Calculated properties

r2SCAN predicts that Bi4V2O11 (space group C2) has an electron mass (along b) of 1.4 m_e and an electron mass (along a) of 42 m_e. r²SCAN+rVV10 predicts that C₇H₁₀O₄S₂ (space group No. 9) has an electron mass (along a) of 3.0 m_e, an electron mass (along b) of 6.6 m_e and an electron mass (normal to the ab plane) of 25 m_e. r²SCAN+rVV10 predicts that C2H8BiGeNS4 (space group P21) has an electron mass (along a) of 0.67 m_e, an electron mass (along b) of 1.4 m_e and an electron mass (normal to the ab plane) of 41 m_e. r²SCAN+rVV10 gives AgClO₄·H₂O (space group No. 61) an electron mass (along c) of 0.54 m_e, an electron mass (along a) of 0.55 m_e and an electron mass (along b) of 0.57 m_e.